Within r2SCAN+rVV10, a-Al$_{0.43}$Si$_{0.21}$Hf$_{0.18}$Ta$_{0.18}$O$_x$ (remark: a learned potential made the glass) is found to have a c$_v$ (harmonic, 500 K) of 0.536 J/g·K and a c$_v$ (harmonic, 600 K) of 0.562 J/g·K.

a-Ag–Sb–Te–Se (23 at.% Ag, 23 at.% Sb, 27 at.% Te and 27 at.% Se) was studied in r2SCAN+rVV10 (remark: a learned potential made the glass), where its c$_v$ (harmonic, 500 K) equals 0.228 J/g·K and its c$_v$ (harmonic, 600 K) equals 0.228 J/g·K.

amorphous hafnium silicon zirconium oxide (Si/(Hf+Si+Zr) = 0.36, Zr/(Hf+Si+Zr) = 0.18) was studied in r2SCAN+rVV10 (remark: a learned potential made the glass), where its c$_v$ (harmonic, 500 K) equals 0.454 J/g·K and its c$_v$ (harmonic, 600 K) equals 0.474 J/g·K.

amorphous Si64C20H8N8 at 2.433 g/cm³ was studied in r2SCAN+rVV10 (remark: a learned potential made the glass), where its c$_v$ (harmonic, 100 K) equals 0.233 J/g·K, its c$_v$ (harmonic, 150 K) equals 0.406 J/g·K, its c$_v$ (harmonic, 200 K) equals 0.551 J/g·K, its c$_v$ (harmonic, 250 K) equals 0.666 J/g·K, its c$_v$ (harmonic, 300 K) equals 0.756 J/g·K and its c$_v$ (harmonic, 400 K) equals 0.879 J/g·K.

Within r2SCAN+rVV10, a-Ge–Sb–Te–Se (44 at.% Ge, 14 at.% Sb, 31 at.% Te and 11 at.% Se) (remark: a learned potential made the glass) is found to have a c$_v$ (harmonic, 100 K) of 0.194 J/g·K, a c$_v$ (harmonic, 150 K) of 0.223 J/g·K, a c$_v$ (harmonic, 200 K) of 0.236 J/g·K, a c$_v$ (harmonic, 250 K) of 0.243 J/g·K, a c$_v$ (harmonic, 300 K) of 0.247 J/g·K and a c$_v$ (harmonic, 400 K) of 0.251 J/g·K.

Within r2SCAN+rVV10, a-HfMgO$_x$ (Hf:Mg = 94:6) (remark: a learned potential made the glass) is found to have a c$_v$ (harmonic, 100 K) of 0.116 J/g·K, a c$_v$ (harmonic, 150 K) of 0.173 J/g·K, a c$_v$ (harmonic, 200 K) of 0.218 J/g·K, a c$_v$ (harmonic, 250 K) of 0.252 J/g·K, a c$_v$ (harmonic, 300 K) of 0.277 J/g·K and a c$_v$ (harmonic, 400 K) of 0.309 J/g·K.

a-HfTaO$_x$ (Hf:Ta = 78:22) was studied in r2SCAN+rVV10 (remark: a learned potential made the glass), where its c$_v$ (harmonic, 500 K) equals 0.324 J/g·K and its c$_v$ (harmonic, 600 K) equals 0.335 J/g·K.

amorphous Fe56Ni20Nb16Co8 was studied in r²SCAN (remark: a learned potential made the glass; some cells are partly ordered), where its c$_v$ (harmonic, 500 K) equals 0.388 J/g·K and its c$_v$ (harmonic, 600 K) equals 0.391 J/g·K.

amorphous Zr54Nb46 was studied in r²SCAN (remark: a learned potential made the glass; some cells are partly ordered), where its c$_v$ (harmonic, 100 K) equals 0.197 J/g·K, its c$_v$ (harmonic, 150 K) equals 0.233 J/g·K, its c$_v$ (harmonic, 200 K) equals 0.249 J/g·K, its c$_v$ (harmonic, 250 K) equals 0.256 J/g·K, its c$_v$ (harmonic, 300 K) equals 0.261 J/g·K and its c$_v$ (harmonic, 400 K) equals 0.265 J/g·K.

Within r2SCAN+rVV10, a-Si-Al-O-N (cation ratio Si:Al = 79:21, N/(N+O) = 0.13) (remark: a learned potential made the glass; the cells have voids) is found to have a c$_v$ (harmonic, 100 K) of 0.241 J/g·K, a c$_v$ (harmonic, 150 K) of 0.396 J/g·K, a c$_v$ (harmonic, 200 K) of 0.529 J/g·K, a c$_v$ (harmonic, 250 K) of 0.642 J/g·K, a c$_v$ (harmonic, 300 K) of 0.736 J/g·K and a c$_v$ (harmonic, 400 K) of 0.879 J/g·K.

amorphous germanium titanium oxide (Ti/(Ge+Ti) = 0.39) was studied in r2SCAN+rVV10 (remark: a learned potential made the glass), where its c$_v$ (harmonic, 500 K) equals 0.678 J/g·K and its c$_v$ (harmonic, 600 K) equals 0.707 J/g·K.

Co–Si–B metallic glass (79 at.% Co, 10 at.% Si and 11 at.% B) was studied in r²SCAN (remark: a learned potential made the glass), where its c$_v$ (harmonic, 100 K) equals 0.226 J/g·K, its c$_v$ (harmonic, 150 K) equals 0.321 J/g·K, its c$_v$ (harmonic, 200 K) equals 0.376 J/g·K, its c$_v$ (harmonic, 250 K) equals 0.410 J/g·K, its c$_v$ (harmonic, 300 K) equals 0.432 J/g·K and its c$_v$ (harmonic, 400 K) equals 0.456 J/g·K.